DFT results

Compound & Case & Method & Remark & Cation ⟨q$_{Bader}$⟩ in cation layer 1 [e] & Cation ⟨q$_{Bader}$⟩ in cation layer 2 [e] & Cation ⟨q$_{Bader}$⟩ in cation layer 3 [e] & Cation ⟨q$_{Bader}$⟩ in cation layer 4 [e] & Cation ⟨q$_{Bader}$⟩ in cation layer 5 [e] & Cation ⟨q$_{Bader}$⟩ in cation layer 6 [e] \\
\hline
MFM capacitor of tetragonal (P4mm) KNbO$_{3}$ (001) with its TiN(001) top and bottom electrodes shorted & 17 cation planes thick, ending in NbO2, rock-salt TiN strained to fit the film, abrupt single-domain model, planes counted from the interface that the polarization points away from & r2SCAN+rVV10 & not checked against measurements; the electrode is strained by up to 6.0% & 2.64 & 0.84 & 2.81 & 0.83 & 2.83 & 0.83 \\
a shorted capacitor of tetragonal (P4mm) KNbO3 (001) between Al(001) electrodes & 17 cation planes thick, ending in NbO2, fcc Al strained to fit the film, abrupt single-domain model, planes counted from the interface that the polarization points away from & r2SCAN+rVV10 & not checked against measurements & 2.43 & 0.83 & 2.79 & 0.83 & 2.83 & 0.83 \\
short-circuited Pd/PbTiO$_{3}$/Pd heterostructure (tetragonal P4mm film, all layers (001)-oriented) & 16 cation planes thick, ending in TiO2 below and PbO above, fcc Pd strained to fit the film, abrupt single-domain model, polarized away from the top interface, planes counted from the interface that the polarization points away from & r2SCAN+rVV10 & not checked against measurements & 1.36 & 2.31 & 1.44 & 2.32 & 1.44 & 2.32 \\
MFM capacitor at V = 0 (film: Pca21 Hf$_{0.5}$Zr$_{0.5}$O$_{2}$ (001), both electrodes: Mo (110)) & 8 cation planes thick, ordered alloy, bcc Mo strained to fit the film, abrupt single-domain model, polarization counted from cubic fluorite, with 1/6 O removed for each outermost cation at its top interface, polarized toward the top interface, planes counted from the interface that the polarization points away from & r2SCAN+rVV10 & not checked against measurements & 2.45 & 2.67 & 2.67 & 2.67 & 2.67 & 2.67 \\